Simulation summary

According to r2SCAN, AuGa4Pt3Y2 (P-4m2, no. 115) has a density of states at the Fermi level of 0.48 per eV per atom. At the r²SCAN+rVV10 level, AuI6Na (P-1, no. 2) shows an atomic volume of 40.5 A^3/atom.